Simulation summary

Calculations on Sc2Se5O13 [No. 2] with r²SCAN+rVV10 shifted to the HSE06 gap yield an absorption threshold for vertical transitions at α = 1 μm⁻¹ of 4.55 eV, a calculated optical absorption onset relative to E_g of 0.05 eV, an absorption threshold for vertical transitions at α = 10 μm⁻¹ of 5.16 eV, a direct-transition absorption coefficient α(589 nm) of 0.00 per μm and an ideal solar cell efficiency for a 0.5 μm thick absorber with direct absorption only of 0.0 %.